{"formula": "La3VO5(OH)3", "sg": "No. 11", "case": "(121)-oriented surface, terminated by H (out of VO2H) over O (out of O2H), OH (out of O2H), 4 O, VO2 (out of VO2H) and 3 La", "xc": "r2SCAN+U", "surface energy [J/m²]": 0.7}
{"formula": "dicalcium ruthenate", "sg": "No. 14", "case": "neutral Ru vacancy (V_Ru), under ruthenium-rich conditions", "xc": "r2SCAN meta-GGA", "unrelaxed formation energy [eV]": 5.81, "change of net moment [μB]": 2}